formula & symmetry & system & theory & emission width at 300 K (hole capture at charge +1) [eV] \\
\hline
Al$_{2}$SiO$_{5}$ & Pnnm, no. 58 & point defect $\mathrm{Si_{i}}$ & r²SCAN with HSE06 band edges & 0.83 \\